## UCeH2I4 in P-6m2
r²SCAN+rVV10 results
E_f: -1.2 eV/atom